Simulation summary

revPBE predicts that rock-salt SiC (Fm-3m) has a mean density of states in a window of roughly ±0.2 eV centred on E$_F$ of 0.140 states/eV per atom. r²SCAN+rVV10 predicts that TiMg (Pm$\bar{3}$m) has a mean density of states in a window of roughly ±0.2 eV centred on E$_F$ of 0.727 states/eV per atom and a mean Fermi velocity ⟨v$_F$⟩ of 2.421 10⁵ m/s. DFT (PBEsol) predicts that VCrB7C (Pm) has a mean density of states in a window of roughly ±0.2 eV centred on E$_F$ of 0.116 states/eV per atom. PW91 predicts that ZrHg$_3$ (Pm$\bar{3}$m) has a mean density of states in a window of roughly ±0.2 eV centred on E$_F$ of 0.900 states/eV per atom. DFT (r2SCAN) predicts that B2 IrAl (remark: doubtful) has a mean density of states in a window of roughly ±0.2 eV centred on E$_F$ of 0.206 states/eV per atom. DFT (PBE) predicts that PbMoS2Se2 (Cm) has a mean density of states in a window of roughly ±0.2 eV centred on E$_F$ of 0.425 states/eV per atom. DFT (PBEsol) predicts that ordered Sn$_{0.75}$Si$_{0.25}$ (P3m1) (-0.75% [0001] uniaxial strain) has a mean density of states in a window of roughly ±0.2 eV centred on E$_F$ of 0.094 states/eV per atom, an energy relative to the unstrained structure of 0.523 meV per atom and a uniaxial stress (tension positive) of -0.746 GPa. DFT (r2SCAN) predicts that Fe$_2$PtPd (P4/mmm) has a mean density of states in a window of roughly ±0.2 eV centred on E$_F$ of 0.574 states/eV per atom, a mean Fermi velocity ⟨v$_F$⟩ of 4.718 10⁵ m/s, an electron spin polarization in an energy window around E$_F$ of -54.33 % and a maximum local spin moment of 3.185 μ_B. AM05 gives CuInSn$_2$O$_6$ (Pmm2) (+2.4% [001] uniaxial strain) a mean density of states in a window of roughly ±0.2 eV centred on E$_F$ of 0.239 states/eV per atom, an electron spin polarization in an energy window around E$_F$ of -69.68 % and a maximum local spin moment of 0.187 μ_B. DFT (LDA) predicts that D022 TaNi$_3$ (I4/mmm) has a mean density of states in a window of roughly ±0.2 eV centred on E$_F$ of 0.384 states/eV per atom and a mean Fermi velocity ⟨v$_F$⟩ of 4.303 10⁵ m/s. DFT (PBE) predicts that double perovskite La$_2$CrFeO$_6$ (R$\bar{3}$) (-2% [0001] uniaxial strain) (remark: not the ground state) has a mean density of states in a window of roughly ±0.2 eV centred on E$_F$ of 0.619 states/eV per atom, an electron spin polarization in an energy window around E$_F$ of 13.80 %, a maximum local spin moment of 3.825 μ_B, an energy relative to the unstrained structure of 3.248 meV per atom and a uniaxial stress (tension positive) of -4.037 GPa. PW91 predicts that antiperovskite Sc$_3$BPb has a mean density of states in a window of roughly ±0.2 eV centred on E$_F$ of 0.272 states/eV per atom. DFT (PBE) predicts that LuGaN$_2$ (P4/mmm) (remark: doubtful) has a mean density of states in a window of roughly ±0.2 eV centred on E$_F$ of 0.094 states/eV per atom. DFT (r2SCAN) gives MAX-phase Ti$_2$AlN (biaxial ε$_∥$ = -0.8%, (0001) plane) a mean density of states in a window of roughly ±0.2 eV centred on E$_F$ of 0.453 states/eV per atom. revPBE gives InBSb2 (P3m1) a mean density of states in a window of roughly ±0.2 eV centred on E$_F$ of 0.262 states/eV per atom and a mean Fermi velocity ⟨v$_F$⟩ of 3.959 10⁵ m/s. revTPSS gives Ta2VC3 (I4/mmm) (+1.5% biaxial strain in the (001) plane, other dimensions held) a mean density of states in a window of roughly ±0.2 eV centred on E$_F$ of 0.428 states/eV per atom, an energy relative to the unstrained structure of 11.40 meV per atom and a direction-averaged in-plane stress σ$_{ip}$ (positive for tension) of 11.98 GPa. DFT (PBE) predicts that ordered Sn$_{0.5}$Si$_{1.5}$GeC (Pm) (biaxial ε$_∥$ = -0.8%, (010) plane) has a mean density of states in a window of roughly ±0.2 eV centred on E$_F$ of 0.048 states/eV per atom. GFN1-xTB (tight binding) predicts that ordered Ge$_{0.5}$Si$_2$Sn$_{0.5}$C$_2$ (P3m1) (biaxial ε$_∥$ = +2%, (10$\bar{1}$0) plane) has a mean density of states in a window of roughly ±0.2 eV centred on E$_F$ of 0.215 states/eV per atom, an energy relative to the unstrained structure of 10.74 meV per atom and a direction-averaged in-plane stress σ$_{ip}$ (positive for tension) of 5.575 GPa. DFT (r2SCAN) gives TaOTe (Pmn21) a mean density of states in a window of roughly ±0.2 eV centred on E$_F$ of 0.590 states/eV per atom. DFT (LDA) predicts that RbCd4As3 (R-3m) (+2% biaxial strain in the (0001) plane, other dimensions held) (remark: doubtful) has a mean density of states in a window of roughly ±0.2 eV centred on E$_F$ of 0.046 states/eV per atom. DFT (PBEsol) predicts that BaSiO$_2$S (P4/mmm) (remark: doubtful) has a mean density of states in a window of roughly ±0.2 eV centred on E$_F$ of 0.132 states/eV per atom. DFT (PBEsol) gives Sr$_2$CdMoS$_6$ (I4/m) a mean density of states in a window of roughly ±0.2 eV centred on E$_F$ of 0.592 states/eV per atom, an electron spin polarization in an energy window around E$_F$ of 41.90 % and a maximum local spin moment of 0.416 μ_B. DFT (LDA) predicts that yttrium monotelluride (P$\bar{6}$m2) has a mean density of states in a window of roughly ±0.2 eV centred on E$_F$ of 1.301 states/eV per atom, a mean Fermi velocity ⟨v$_F$⟩ of 2.785 10⁵ m/s, a Voigt–Reuss–Hill shear modulus of 40.95 GPa, a VRH-averaged elastic modulus E of 103.2 GPa, an elastic stiffness constant C$_{11}$ of 99.98 GPa and an elastic stiffness constant C$_{12}$ of 49.51 GPa. TPSS predicts that ordered Li$_3$Cd$_{0.5}$Zn$_{0.5}$ (R$\bar{3}$m) has a mean density of states in a window of roughly ±0.2 eV centred on E$_F$ of 0.455 states/eV per atom.